Calculated properties

crystal  case  theory  remark  energy of the saddle point relative to the starting site (without zero-point energy) [eV]
inward migration of O at the ScSi(010) surface with Sc termination  axes c < a < b, the most weakly bound atom of an adsorbed layer of 10.3 O atoms/nm² (6 per cell), with the others left on the surface, from its most stable site up to 2.15 Å deep to that 2.15 to 4.3 Å deep  rev-vdW-DF2  not checked against measurements; a whole plane shifted sideways, so it may depend on the slab's size; metastable, as a structure with another adatom moved lies lower; the saddle leads to a state with a displaced host atom; not the effective barrier, as the route passes a lower minimum that would trap the atom  0.95
outward diffusion of H at the Al-terminated RuAl(100) surface  the most weakly bound atom of an adsorbed layer of 9.8 H atoms/nm² (7 per cell), with the others left on the surface, from its most stable site 2.15 to 4.3 Å deep to that up to 2.15 Å deep  rev-vdW-DF2  not checked against measurements; not the effective barrier, as the route passes a lower minimum that would trap the atom  0.29
outward diffusion of N at the Si-terminated hexagonal MoSi2(10-11) surface  the most weakly bound atom of an adsorbed layer of 9.8 N atoms/nm² (7 per cell), with the others left on the surface, from its most stable site 2.15 to 4.3 Å deep to that up to 2.15 Å deep  RPBE on rescaled rev-vdW-DF2 geometries  not checked against measurements; the layer reconstructs the surface, and other reconstructions may be lower; a whole plane shifted sideways, so it may depend on the slab's size; not the effective barrier, as the route passes a lower minimum that would trap the atom  0.23
inward diffusion of N at the Si/Ti-terminated TiSi(210) surface  axes b < c < a, the most weakly bound atom of an adsorbed layer of 10.3 N atoms/nm² (10 per cell), with the others left on the surface, from its most stable site on the surface to that up to 2.15 Å deep  r2SCAN+rVV10 on rescaled rev-vdW-DF2 geometries  not checked against measurements; the layer reconstructs the surface, and other reconstructions may be lower; metastable, as a structure with one of the layer's atoms under the surface lies lower; not the effective barrier, as the route passes a lower minimum that would trap the atom  1.97
inward migration of atomic oxygen at the (111) surface of palladium  most weakly bound atom of a 10.1 atoms/nm² O adlayer (6 per cell), the rest remaining adsorbed, from its most stable subsurface site within 2.15 Å of the surface to its most stable site at a depth of 2.15–4.3 Å  rev-vdW-DF2  not checked against measurements; a host atom moved far off its site; metastable, as a structure with a displaced host atom lies lower; the saddle leads to a state with another adatom moved; not the effective barrier, as the route passes a lower minimum that would trap the atom  1.39
near-surface diffusion of B deeper into Ni/Si-terminated NiSi(111)  b < a < c setting, B coverage 1.3 nm⁻², lowest-energy site ≤ 2.15 Å deep → lowest-energy site 2.15–4.3 Å deep  BEEF-vdW on rescaled rev-vdW-DF2 geometries  not checked against measurements; the saddle leads to a state with a displaced host atom; not the effective barrier, as the route passes a lower minimum that would trap the atom  1.13
outward diffusion of H at the TiN(100) surface  surface coverage of 9.8 H atoms per nm², 7 per supercell, most weakly adsorbed atom going from its most favorable site no deeper than 2.15 Å to its most favorable surface site, the rest left on the surface  rev-vdW-DF2  not checked against measurements; metastable, as a structure with two adatoms bonded lies lower; the saddle leads to a state with another adatom moved; not the effective barrier, as the route passes a lower minimum that would trap the atom  0.76
inward migration of O at the Al3Ta(110) surface with Al termination  most weakly bound atom of a 4.3 atoms/nm² O adlayer (3 per cell), the rest remaining adsorbed, from its most stable subsurface site within 2.15 Å of the surface to its most stable site at a depth of 2.15–5 Å  RPBE on rescaled rev-vdW-DF2 geometries  not checked against measurements; not the effective barrier, as the route passes a lower minimum that would trap the atom  1.07
inward migration of atomic oxygen at the (111) surface of iridium  most weakly bound atom of a 5.2 atoms/nm² O adlayer (3 per cell), the rest remaining adsorbed, from its most stable subsurface site within 2.15 Å of the surface to its most stable site at a depth of 2.15–4.3 Å  RPBE on rescaled rev-vdW-DF2 geometries  not checked against measurements; not the effective barrier, as the route passes a lower minimum that would trap the atom  2.73
outward diffusion of O at the Ru(10-10) surface  the most weakly bound atom of an adsorbed layer of 10.1 O atoms/nm² (7 per cell), with the others left on the surface, from its most stable site 2.15 to 4.3 Å deep to that up to 2.15 Å deep  rev-vdW-DF2  not checked against measurements; metastable, as a structure with another adatom moved lies lower; the saddle leads to a state with another adatom moved; not the effective barrier, as the route passes a lower minimum that would trap the atom  1.38
outward migration of phosphorus at the Al/Sc-terminated (111) surface of Al3Sc  1.1 P atoms/nm², from the lowest-energy site at a depth of 2.15–4.3 Å to the lowest-energy site within 2.15 Å below the surface  RPBE on rescaled rev-vdW-DF2 geometries  not checked against measurements; a host atom moved far off its site; metastable, as a structure with a displaced host atom lies over 1 eV lower; the saddle leads to a state with a displaced host atom; not the effective barrier, as the route passes a lower minimum that would trap the atom  0.29
inward diffusion of P at the Si-terminated TaSi2(10-12) surface  1.0 P atoms/nm², from its most stable site up to 2.15 Å deep to that 2.15 to 4.3 Å deep  RPBE on rescaled rev-vdW-DF2 geometries  not checked against measurements; a host atom moved far off its site; metastable, as a structure with a displaced host atom lies over 1 eV lower; a lower route may have been missed; the saddle leads to a state with a displaced host atom; not the effective barrier, as the route passes a lower minimum that would trap the atom  1.28
in-diffusion of F at Ru/Si-terminated CsCl-structured RuSi(110)  most weakly bound atom of a 9.6 atoms/nm² F adlayer (7 per cell), the rest remaining adsorbed, from its most stable subsurface site within 2.15 Å of the surface to its most stable site at a depth of 2.15–4.3 Å  BEEF-vdW on rescaled rev-vdW-DF2 geometries  not checked against measurements; a host atom moved far off its site; metastable, as a structure with a displaced host atom lies over 1 eV lower; the saddle leads to a state with a displaced host atom; not the effective barrier, as the route passes a lower minimum that would trap the atom  0.21
phosphorus outdiffusion at the molybdenum (111) surface  θ = 1.9 P atoms nm⁻², segregation from the preferred site 2.15–4.3 Å deep to the preferred surface site  r2SCAN+rVV10 on rescaled rev-vdW-DF2 geometries  not checked against measurements; run without spin, though it may be magnetic; metastable, as a structure with a displaced host atom lies over 1 eV lower; the saddle leads to a state with a displaced host atom; not the effective barrier, as the route passes a lower minimum that would trap the atom  0.19
Cl diffusion away from the bulk at the Si-terminated NbSi2(10-12) surface  1.0 Cl atoms/nm², from the most stable subsurface site within 2.15 Å of the surface to the most stable surface site  BEEF-vdW on rescaled rev-vdW-DF2 geometries  not checked against measurements; a host atom moved far off its site; metastable, as a structure with a displaced host atom lies over 1 eV lower; a lower route may have been missed; not the effective barrier, as the route passes a lower minimum that would trap the atom  0.11
inward migration of N at the ZrSi2(021) surface with Si termination  axes c < a < b, 1.6 N atoms/nm², from its most stable site up to 2.58 Å deep to that 2.58 to 5.16 Å deep  r2SCAN+rVV10 on rescaled rev-vdW-DF2 geometries  not checked against measurements; a host atom moved far off its site; not the effective barrier, as the route passes a lower minimum that would trap the atom  1.54
C diffusion away from the bulk at the Si-terminated Mo3Si(110) surface  1.5 C atoms/nm², from the lowest-energy site at a depth of 2.15–4.3 Å to the lowest-energy site within 2.15 Å below the surface  RPBE on rescaled rev-vdW-DF2 geometries  not checked against measurements; not the effective barrier, as the route passes a lower minimum that would trap the atom  0.32
Si in-diffusion at γ-TiAl(110) with Al termination  indices of the four-atom cell, 1.5 Si atoms/nm², from its most stable site up to 2.15 Å deep to that 2.15 to 5 Å deep  r2SCAN+rVV10 on rescaled rev-vdW-DF2 geometries  not checked against measurements; the slab may have a lower magnetic state; a whole plane shifted sideways, so it may depend on the slab's size; metastable, as a structure with a displaced host atom lies over 1 eV lower; the saddle leads to a state with a displaced host atom; not the effective barrier, as the route passes a lower minimum that would trap the atom  0.98
near-surface diffusion of H deeper into Co/Si-terminated CoSi2(110)  1.2 × 10¹⁴ H atoms/cm², migration from the most favorable site no deeper than 2.15 Å to the most favorable one 2.15–4.3 Å deep  BEEF-vdW on rescaled rev-vdW-DF2 geometries  not checked against measurements; not the effective barrier, as the route passes a lower minimum that would trap the atom  0.21
outward B diffusion at Al-terminated θ-CuAl2(001)  1.4 B atoms/nm², from the most stable subsurface site within 2.15 Å of the surface to the most stable surface site  r2SCAN+rVV10 on rescaled rev-vdW-DF2 geometries  not checked against measurements; the highest saddle may be that of a move along the surface; not the effective barrier, as the route passes a lower minimum that would trap the atom  0.56
inward diffusion of F at the W(110) surface  1.8 F atoms/nm², from its most stable site up to 2.15 Å deep to that 2.15 to 4.3 Å deep  r2SCAN+rVV10 on rescaled rev-vdW-DF2 geometries  not checked against measurements; not the effective barrier, as the route passes a lower minimum that would trap the atom  1.54